Relaxed structures from a DFT study of interstitial Na at the Zn core of the 30° Shockley partial in ZnTe (F-43m)

They can include metastable forms and reference structures, such as a clean host or a free molecule. Learned potentials proposed many of the starting structures, and made any amorphous part.

The defect in the dipole's cell (NaTe288Zn288, charge +1), relaxed in r2SCAN:
577
Lattice="23.1802 -21.2111 1.0321 21.8721 21.2111 -1.1864 0 0 17.2967" pbc="T T T"
Te 11.875 10.105 -0.563
Zn 29.37 11.106 -0.556
Zn 14.38 10.979 -0.452
Te 29.387 13.716 -0.496
Te 16.925 6.585 -0.389
Te 24.442 6.626 -0.352
Zn 19.414 7.475 -0.353
Zn 26.899 7.551 -0.447
Te 19.406 10.127 -0.383
Te 26.901 10.174 -0.432
Zn 21.897 11.024 -0.379
Te 14.411 13.652 -0.445
Te 21.917 13.668 -0.354
Zn 16.923 14.528 -0.368
Zn 24.413 14.573 -0.386
Te 24.456 17.212 -0.312
Zn 19.502 18.089 -0.267
Te 27.238 -0.464 -0.053
Zn 22.227 0.433 -0.07
Zn 29.672 0.463 -0.063
Zn 14.735 0.342 0.001
Te 24.94 -3.982 0.125
Zn 19.9 -3.099 0.11
Te 17.429 -3.984 0.171
Zn 27.432 -3.123 0.154
Te 30.056 -7.499 0.291
Te 32.582 -3.923 0.28
Te 15.011 -7.513 0.351
Zn 32.564 -6.626 0.377
Zn 12.475 -3.076 0.351
Zn 10.019 -6.617 0.586
Te 10.001 -4.017 0.642
Zn 35.122 -3.156 0.646
Te 40.162 -4.022 0.74
Zn 5.087 -3.083 0.81
Te 35.369 -0.457 0.939
Te 42.817 -0.463 0.901
Te 5.176 -0.439 0.93
Zn 2.732 0.46 1.029
Zn 40.363 0.45 0.957
Te 40.556 3.094 1.177
Zn 5.519 3.97 1.278
Zn 35.728 4.107 1.323
Te 35.689 6.71 1.402
Zn 33.172 0.701 1.528
Zn 8.107 7.457 1.486
Te 10.688 2.971 1.567
Te 33.21 3.27 1.6
Zn 30.639 7.775 1.631
Te 30.652 10.319 1.626
Zn 13.169 3.895 1.721
Na 30.672 4.971 1.662
Te 13.151 6.569 1.675
Te 28.155 6.678 1.747
Te 15.646 10.116 1.721
Zn 25.639 11.056 1.739
Zn 28.147 14.597 1.687
Zn 28.045 3.976 1.809
Te 20.694 6.608 1.821
Zn 15.648 7.451 1.759
Zn 23.17 7.508 1.81
Te 23.158 10.147 1.783
Zn 18.145 10.999 1.775
Te 18.17 13.656 1.794
Te 25.656 13.687 1.767
Zn 20.673 14.549 1.813
Te 25.679 3.044 1.904
Te 18.28 3.07 1.881
Zn 20.753 3.961 1.904
Te 20.725 17.198 1.886
Zn 23.234 18.109 1.864
Zn 11.171 0.301 1.98
Te 23.494 -0.468 2.112
Te 30.971 -0.452 2.12
Zn 18.498 0.429 2.101
Zn 25.956 0.401 2.093
Te 16.053 -0.471 2.171
Te 26.154 -18.104 2.283
Zn 21.195 -17.209 2.309
Te 21.173 -3.984 2.281
Te 28.734 -3.976 2.344
Zn 16.172 -3.103 2.338
Zn 23.653 -3.114 2.271
Te 21.254 -14.565 2.389
Te 28.754 -14.579 2.406
Zn 23.765 -13.681 2.373
Te 23.778 -11.03 2.398
Zn 26.284 -10.162 2.419
Zn 18.792 -10.136 2.431
Te 18.754 -7.503 2.411
Te 26.271 -7.502 2.385
Zn 28.776 -6.652 2.439
Zn 21.243 -6.626 2.365
Zn 31.243 -3.15 2.395
Zn 16.332 -13.638 2.474
Te 31.301 -11.074 2.51
Te 16.293 -11.017 2.51
Zn 13.769 -6.631 2.529
Te 13.72 -4.021 2.482
Zn 33.807 -10.206 2.614
Te 33.822 -7.517 2.562
Zn 11.322 -10.11 2.676
Te 11.276 -7.505 2.723
Zn 36.341 -6.684 2.743
Te 36.394 -4.006 2.81
Zn 8.806 -3.094 2.848
Te 6.302 -3.991 2.947
Zn 38.931 -3.137 2.906
Te 8.86 -0.473 3.086
Te 39.094 -0.47 3.103
Zn 6.439 0.482 3.085
Zn 36.671 0.5 3.124
Zn 44.072 0.453 3.077
Te 1.474 -0.449 3.176
Te 6.776 3.109 3.444
Zn 39.371 4.019 3.353
Te 36.858 3.123 3.463
Zn 9.367 3.915 3.641
Zn 34.47 7.598 3.586
Te 9.352 6.586 3.673
Te 31.943 6.752 3.79
Zn 11.872 7.431 3.819
Te 11.88 10.116 3.765
Zn 29.367 11.11 3.834
Te 29.386 13.72 3.842
Te 14.507 3.048 3.94
Te 16.93 6.594 3.939
Te 19.407 10.13 3.942
Te 26.899 10.173 3.896
Zn 14.384 10.986 3.874
Zn 21.898 11.025 3.949
Te 14.413 13.657 3.88
Zn 24.414 14.574 3.941
Te 29.497 3.135 3.981
Zn 16.989 3.939 4.025
Zn 31.99 4.086 3.965
Te 24.439 6.623 3.976
Zn 19.418 7.48 3.977
Zn 26.896 7.549 3.951
Te 21.917 13.67 3.97
Zn 16.925 14.529 3.958
Te 24.456 17.213 4.009
Te 22.029 3.075 4.087
Zn 24.48 3.988 4.088
Zn 19.502 18.09 4.059
Zn 29.673 0.493 4.249
Te 12.355 -0.496 4.309
Te 19.776 -0.458 4.276
Te 27.244 -0.453 4.277
Zn 14.788 0.423 4.322
Zn 22.232 0.433 4.26
Te 24.942 -3.977 4.45
Zn 19.907 -3.1 4.437
Te 22.406 -18.11 4.462
Zn 24.929 -17.215 4.453
Te 24.999 -14.564 4.532
Te 22.505 -7.501 4.532
Zn 25.001 -6.632 4.537
Te 17.439 -3.99 4.5
Zn 27.433 -3.115 4.481
Te 17.527 -14.559 4.624
Zn 20.033 -13.669 4.56
Zn 27.521 -13.7 4.57
Te 20.03 -11.028 4.589
Te 27.539 -11.036 4.587
Zn 22.53 -10.149 4.559
Te 30.058 -7.508 4.617
Zn 17.5 -6.622 4.578
Te 32.583 -3.924 4.606
Zn 12.458 -3.101 4.636
Zn 30.057 -10.191 4.666
Zn 15.053 -10.138 4.688
Te 15.018 -7.519 4.681
Zn 32.564 -6.628 4.701
Te 12.545 -11.004 4.824
Zn 10.024 -6.632 4.912
Te 10.003 -4.025 4.981
Zn 35.126 -3.157 4.969
Te 40.162 -4.021 5.065
Zn 5.088 -3.084 5.129
Te 42.816 -0.463 5.227
Te 5.184 -0.44 5.238
Te 35.376 -0.462 5.264
Zn 2.739 0.461 5.345
Zn 40.362 0.451 5.282
Zn 10.044 0.302 5.41
Te 40.556 3.095 5.501
Zn 5.534 3.966 5.618
Zn 35.75 4.11 5.661
Te 35.686 6.713 5.733
Te 10.585 2.964 5.809
Zn 8.117 7.44 5.845
Zn 33.18 0.688 5.872
Te 33.251 3.253 6.029
Te 13.125 6.516 6.001
Zn 30.633 7.611 5.972
Te 15.637 10.099 6.045
Te 30.652 10.219 5.951
Zn 28.136 14.595 6.023
Zn 13.133 3.812 6.056
Te 20.695 6.607 6.147
Te 28.186 6.658 6.079
Zn 15.622 7.427 6.085
Zn 23.172 7.505 6.142
Te 23.156 10.144 6.109
Zn 18.137 10.991 6.101
Zn 25.638 11.051 6.072
Te 18.168 13.65 6.119
Te 25.648 13.682 6.092
Zn 20.672 14.546 6.138
Te 18.286 3.069 6.212
Te 25.781 3.086 6.229
Zn 20.756 3.961 6.237
Zn 28.213 4.034 6.154
Te 20.728 17.197 6.21
Zn 23.238 18.108 6.188
Te 23.506 -0.453 6.438
Te 30.964 -0.445 6.44
Zn 18.504 0.427 6.419
Zn 25.963 0.444 6.421
Te 16.058 -0.466 6.486
Te 26.163 -18.103 6.607
Zn 21.193 -17.209 6.633
Te 21.179 -3.978 6.608
Zn 16.158 -3.104 6.649
Zn 23.659 -3.101 6.597
Te 21.254 -14.565 6.713
Te 28.759 -14.583 6.737
Zn 23.764 -13.68 6.696
Te 23.777 -11.029 6.721
Zn 26.284 -10.16 6.742
Te 18.757 -7.5 6.74
Te 26.271 -7.501 6.708
Zn 21.245 -6.621 6.691
Te 28.733 -3.974 6.667
Zn 31.239 -3.137 6.716
Zn 16.326 -13.639 6.802
Te 31.303 -11.084 6.845
Te 16.297 -11.017 6.839
Zn 18.794 -10.134 6.758
Zn 13.759 -6.623 6.844
Zn 28.775 -6.648 6.759
Te 13.703 -4.011 6.798
Zn 33.805 -10.202 6.94
Te 33.821 -7.515 6.887
Zn 11.286 -10.124 7.008
Te 11.27 -7.514 7.052
Zn 36.34 -6.681 7.068
Te 36.392 -4.004 7.136
Zn 8.766 -3.059 7.154
Zn 38.93 -3.137 7.231
Te 6.283 -3.999 7.274
Te 39.095 -0.471 7.428
Zn 6.476 0.392 7.408
Zn 44.079 0.453 7.399
Te 8.87 -0.508 7.546
Te 1.485 -0.449 7.497
Zn 36.674 0.503 7.453
Zn 39.381 4.02 7.683
Te 6.761 3.055 7.781
Te 36.874 3.123 7.8
Zn 34.436 7.594 7.917
Zn 9.352 3.783 7.986
Te 9.361 6.505 8.014
Zn 31.868 4.149 8.146
Te 31.928 6.745 8.091
Zn 11.859 7.419 8.136
Te 11.875 10.106 8.085
Zn 29.383 11.087 8.13
Te 26.904 10.169 8.22
Zn 14.38 10.98 8.196
Te 14.411 13.652 8.202
Te 29.389 13.702 8.16
Te 14.489 3.007 8.268
Te 29.485 3.122 8.308
Zn 16.96 3.925 8.341
Te 16.924 6.584 8.26
Te 24.447 6.622 8.3
Zn 19.413 7.475 8.299
Zn 26.911 7.542 8.25
Te 19.405 10.127 8.266
Zn 21.897 11.023 8.273
Te 21.916 13.668 8.295
Zn 16.923 14.528 8.28
Zn 24.412 14.574 8.266
Te 24.455 17.213 8.337
Te 22.048 3.079 8.408
Zn 24.508 3.983 8.384
Zn 19.502 18.089 8.381
Te 12.338 -0.551 8.504
Te 19.772 -0.454 8.602
Te 27.243 -0.457 8.599
Zn 22.231 0.438 8.583
Zn 29.669 0.499 8.582
Zn 14.734 0.341 8.65
Te 22.408 -18.11 8.784
Zn 24.93 -17.215 8.772
Te 17.43 -3.982 8.82
Te 24.942 -3.978 8.774
Zn 19.902 -3.096 8.759
Zn 27.432 -3.114 8.805
Te 17.53 -14.558 8.95
Te 24.997 -14.563 8.854
Zn 20.035 -13.668 8.885
Zn 27.516 -13.694 8.891
Te 20.032 -11.028 8.914
Te 27.538 -11.031 8.91
Zn 22.532 -10.148 8.884
Te 22.507 -7.501 8.857
Te 30.056 -7.499 8.939
Zn 17.495 -6.615 8.902
Zn 25.002 -6.633 8.861
Te 32.581 -3.919 8.928
Zn 30.052 -10.177 8.985
Zn 15.046 -10.131 9.01
Te 15.012 -7.511 9.001
Zn 32.564 -6.622 9.025
Zn 12.474 -3.078 9.001
Te 12.543 -11.005 9.146
Zn 10.017 -6.621 9.24
Te 10 -4.02 9.291
Zn 35.121 -3.149 9.294
Te 40.162 -4.023 9.388
Zn 5.086 -3.082 9.462
Te 42.819 -0.463 9.549
Te 35.36 -0.452 9.586
Te 5.176 -0.438 9.58
Zn 40.365 0.45 9.605
Zn 2.732 0.46 9.678
Te 40.565 3.094 9.828
Zn 5.518 3.97 9.926
Zn 35.705 4.108 9.977
Te 35.682 6.713 10.053
Zn 8.107 7.458 10.134
Zn 33.17 0.73 10.182
Te 10.687 2.97 10.215
Te 33.192 3.291 10.251
Te 13.149 6.569 10.323
Zn 30.647 7.605 10.266
Te 30.651 10.215 10.272
Zn 28.15 14.593 10.337
Zn 13.167 3.894 10.37
Te 28.192 6.654 10.394
Zn 15.646 7.451 10.407
Te 15.645 10.116 10.369
Te 23.16 10.146 10.431
Zn 18.144 11 10.424
Zn 25.644 11.054 10.388
Te 18.17 13.656 10.443
Te 25.656 13.687 10.415
Te 18.283 3.07 10.528
Zn 28.213 4.027 10.46
Te 20.694 6.608 10.469
Zn 23.172 7.505 10.458
Zn 20.673 14.549 10.462
Te 20.725 17.198 10.534
Zn 23.233 18.109 10.512
Zn 11.17 0.3 10.628
Te 25.779 3.086 10.552
Zn 20.757 3.96 10.551
Zn 18.498 0.429 10.749
Zn 25.963 0.446 10.737
Te 16.053 -0.472 10.819
Te 23.507 -0.454 10.76
Te 30.973 -0.442 10.767
Te 26.154 -18.103 10.931
Te 21.177 -3.978 10.929
Zn 23.657 -3.101 10.918
Zn 21.201 -17.208 10.958
Te 21.256 -14.564 11.038
Zn 23.766 -13.68 11.022
Te 23.779 -11.029 11.046
Te 26.272 -7.501 11.033
Zn 21.244 -6.621 11.014
Te 28.735 -3.974 10.992
Zn 16.17 -3.105 10.987
Zn 31.241 -3.132 11.039
Te 28.754 -14.579 11.054
Zn 16.32 -13.639 11.124
Zn 26.285 -10.161 11.067
Zn 18.792 -10.134 11.08
Te 18.756 -7.5 11.06
Zn 28.776 -6.648 11.087
Te 13.718 -4.027 11.131
Te 31.301 -11.074 11.158
Te 16.294 -11.017 11.159
Te 33.822 -7.516 11.209
Zn 13.76 -6.639 11.178
Zn 33.807 -10.204 11.261
Zn 11.283 -10.131 11.327
Te 11.27 -7.521 11.372
Zn 36.341 -6.683 11.39
Te 36.393 -4.005 11.456
Zn 8.805 -3.095 11.497
Te 6.302 -3.994 11.596
Zn 38.931 -3.136 11.554
Te 8.859 -0.474 11.735
Te 39.094 -0.47 11.749
Zn 6.439 0.483 11.734
Zn 44.072 0.454 11.726
Te 1.474 -0.449 11.825
Zn 36.67 0.501 11.768
Zn 39.374 4.019 11.999
Te 6.776 3.109 12.093
Te 36.865 3.123 12.103
Zn 34.434 7.593 12.233
Zn 9.367 3.915 12.289
Te 9.352 6.586 12.321
Zn 31.868 4.146 12.397
Te 31.926 6.742 12.409
Te 11.879 10.116 12.413
Zn 29.386 11.085 12.445
Zn 11.871 7.431 12.467
Zn 26.911 7.543 12.547
Te 26.905 10.17 12.54
Zn 14.384 10.986 12.523
Te 14.412 13.657 12.528
Te 29.39 13.702 12.484
Te 14.505 3.047 12.587
Te 29.486 3.122 12.625
Te 16.928 6.594 12.587
Te 24.447 6.623 12.62
Zn 19.417 7.48 12.622
Te 19.407 10.131 12.59
Zn 21.899 11.025 12.594
Te 21.917 13.67 12.618
Zn 16.924 14.529 12.606
Zn 24.413 14.575 12.586
Te 22.044 3.079 12.728
Zn 16.987 3.939 12.669
Zn 24.502 3.984 12.696
Te 24.455 17.214 12.657
Zn 19.502 18.09 12.707
Te 19.779 -0.456 12.923
Te 27.24 -0.457 12.92
Zn 22.235 0.438 12.903
Zn 29.666 0.499 12.896
Te 12.354 -0.498 12.957
Zn 14.787 0.422 12.969
Te 22.408 -18.11 13.112
Zn 24.93 -17.215 13.102
Te 17.439 -3.99 13.148
Te 24.94 -3.978 13.097
Zn 19.908 -3.098 13.083
Zn 27.43 -3.114 13.126
Te 25 -14.563 13.18
Zn 20.032 -13.668 13.208
Zn 27.522 -13.7 13.219
Te 20.03 -11.028 13.237
Te 27.539 -11.036 13.235
Zn 22.53 -10.148 13.207
Te 22.505 -7.501 13.18
Zn 17.499 -6.622 13.226
Zn 25 -6.632 13.184
Te 17.526 -14.558 13.271
Zn 30.057 -10.191 13.314
Zn 15.046 -10.139 13.334
Te 15.017 -7.52 13.329
Te 30.058 -7.508 13.264
Zn 32.563 -6.626 13.348
Te 32.582 -3.924 13.251
Zn 12.457 -3.104 13.282
Te 12.542 -11.006 13.469
Zn 10.021 -6.637 13.556
Te 10.003 -4.029 13.629
Zn 35.124 -3.162 13.617
Te 40.161 -4.021 13.713
Zn 5.087 -3.083 13.775
Te 35.377 -0.468 13.91
Te 42.815 -0.463 13.876
Te 5.184 -0.439 13.886
Zn 40.36 0.45 13.929
Zn 2.738 0.462 13.994
Zn 10.044 0.302 14.058
Te 40.555 3.094 14.149
Zn 5.534 3.966 14.267
Zn 35.74 4.11 14.291
Te 35.681 6.712 14.374
Zn 33.176 0.685 14.491
Te 10.586 2.964 14.457
Te 33.227 3.252 14.487
Zn 8.117 7.44 14.493
Te 13.125 6.517 14.649
Zn 30.64 7.602 14.57
Te 30.653 10.212 14.594
Zn 13.133 3.812 14.703
Zn 28.198 4.039 14.749
Te 28.186 6.661 14.709
Zn 15.622 7.427 14.733
Te 15.637 10.099 14.693
Zn 18.137 10.991 14.748
Zn 25.64 11.051 14.705
Te 25.649 13.682 14.738
Zn 28.137 14.594 14.655
Te 20.695 6.608 14.792
Zn 23.172 7.506 14.775
Te 23.157 10.145 14.754
Te 18.168 13.65 14.767
Zn 20.672 14.547 14.786
Zn 23.238 18.108 14.836
Te 18.285 3.069 14.855
Te 25.773 3.084 14.871
Zn 20.754 3.962 14.869
Te 20.727 17.197 14.858
Te 16.057 -0.466 15.134
Te 23.505 -0.455 15.085
Te 30.967 -0.45 15.087
Zn 18.503 0.427 15.064
Zn 25.961 0.443 15.058
Zn 23.658 -3.103 15.243
Te 26.163 -18.103 15.256
Zn 21.193 -17.209 15.282
Zn 23.764 -13.68 15.344
Zn 21.244 -6.622 15.339
Te 21.178 -3.979 15.256
Te 28.734 -3.976 15.313
Zn 16.158 -3.104 15.297
Te 21.254 -14.565 15.36
Te 28.759 -14.583 15.386
Zn 16.322 -13.64 15.448
Te 23.777 -11.03 15.369
Zn 26.284 -10.161 15.39
Zn 18.793 -10.135 15.405
Te 18.756 -7.501 15.387
Te 26.271 -7.502 15.355
Zn 28.775 -6.649 15.407
Te 13.703 -4.012 15.446
Zn 31.241 -3.14 15.364
Te 31.303 -11.085 15.494
Te 16.295 -11.018 15.484
Te 33.821 -7.515 15.535
Zn 13.759 -6.624 15.491
Zn 33.804 -10.203 15.588
Zn 11.285 -10.125 15.645
Te 11.269 -7.515 15.699
Zn 36.34 -6.684 15.716
Te 36.393 -4.007 15.784
Zn 8.766 -3.059 15.799
Te 6.283 -4 15.918
Zn 38.93 -3.137 15.879
Zn 44.078 0.452 16.048
Te 39.093 -0.47 16.076
Te 1.484 -0.449 16.146
Zn 6.477 0.392 16.055
Zn 36.669 0.498 16.095
Te 8.87 -0.508 16.194
Zn 39.371 4.017 16.326
Te 6.761 3.055 16.43
Te 36.858 3.121 16.433
Zn 9.352 3.783 16.634
Zn 31.961 4.058 16.6
Zn 34.452 7.59 16.561
Te 9.361 6.505 16.663
Te 31.925 6.729 16.727
Zn 11.86 7.418 16.785
Te 14.491 3.008 16.915
Te 29.471 3.096 16.92
Te 22.029 3.076 17.049
Zn 16.962 3.925 16.987
Zn 24.477 3.99 16.996
Te 12.338 -0.549 17.151
Te 19.768 -0.457 17.249
Te 22.406 -18.11 17.433
Zn 24.929 -17.216 17.421
Te 24.996 -14.563 17.503
Zn 20.034 -13.67 17.531
Zn 27.515 -13.695 17.54
Zn 22.531 -10.151 17.532
Te 22.505 -7.503 17.504
Zn 17.494 -6.617 17.549
Zn 25.001 -6.637 17.508
Te 17.528 -14.561 17.594
Te 20.03 -11.03 17.561
Te 27.537 -11.032 17.558
Zn 30.052 -10.178 17.633
Zn 15.048 -10.134 17.655
Te 12.541 -11.01 17.788
